{"formula": "cobalt monoboride (CoB)", "sg": "Pnma", "case": "[010] axis strained by +2.4%, remaining dimensions unchanged", "xc": "PET-OMat-S (machine-learned potential)", "energy difference ΔE with respect to the unstrained lattice [meV per atom]": 6.386, "uniaxial stress (tension positive) [GPa]": 10.71}
{"formula": "WS2", "sg": "P63/mmc", "case": "-2% biaxial strain in the (0001) plane", "xc": "LDA", "energy difference ΔE with respect to the unstrained lattice [meV per atom]": 14.50, "mean in-plane normal stress in the tension-positive convention [GPa]": -6.836}
{"formula": "Ge2Bi2Te5", "sg": "Cm", "case": "(001) biaxial strain, ε∥ = +1.6%, ε⊥ = 0", "xc": "LDA", "energy difference ΔE with respect to the unstrained lattice [meV per atom]": 4.988, "mean in-plane normal stress in the tension-positive convention [GPa]": 1.545}
{"formula": "ordered GeSe0.5Te0.5", "sg": "Cm", "case": "+1% (010) biaxial strain", "xc": "LDA", "energy difference ΔE with respect to the unstrained lattice [meV per atom]": 1.458, "mean in-plane normal stress in the tension-positive convention [GPa]": 0.964}
{"formula": "K2AgGaCl6", "sg": "Fm-3m", "case": "-0.5% (111) biaxial strain", "xc": "PET-OMAD-S (machine-learned potential)", "energy difference ΔE with respect to the unstrained lattice [meV per atom]": 0.164, "mean in-plane normal stress in the tension-positive convention [GPa]": -0.211}
{"formula": "Co3Cu2", "sg": "P3m1", "case": "-1% biaxial strain in the (0001) plane", "xc": "PET-OMat-S (machine-learned potential)", "energy difference ΔE with respect to the unstrained lattice [meV per atom]": 2.719, "mean in-plane normal stress in the tension-positive convention [GPa]": -3.982}
{"formula": "Al3PAs2", "sg": "P3m1", "case": "(0001) biaxial strain, ε∥ = +1%, ε⊥ = 0", "xc": "PBE+D3(BJ)", "energy difference ΔE with respect to the unstrained lattice [meV per atom]": 2.580, "mean in-plane normal stress in the tension-positive convention [GPa]": 1.839}
{"formula": "zinc-blende SnC", "sg": "F-43m", "case": "+1.6% uniaxial strain along [110], other dimensions held", "xc": "PET-MAD-S 1.6 (machine-learned potential)", "energy difference ΔE with respect to the unstrained lattice [meV per atom]": 3.355, "uniaxial stress (tension positive) [GPa]": 4.105}